DFT-r2SCAN predicts that an O atom (neighbours Ga at 1.82 Å (which has 4 O), Zn at 1.90 Å (4 O), In at 2.15 Å (5 O); 2.56 Å from the defect) at interstitial H (charge 0; as H on metal; nearest metals Zn at 1.8 Å, In at 2.7 Å, In at 3.0 Å, Zn at 3.4 Å and Zn at 3.5 Å) in low-density a-InGaZnO₄ model with ρ = 5.24 g·cm⁻³ (remark: a learned potential made the glass; this form is never the stable one in HSE06) has a N_s↑ − N_s↓ in the atom's PAW sphere of 0.005 electrons and a n_p↑ − n_p↓ within the atomic PAW sphere of 0.084 electrons.